Crystal, Space group, Theory, Atomic volume [Å3/atom]
Po1 S3 Sr4, Pm-3m, PET-MAD-S 1.6 (machine-learned potential), 31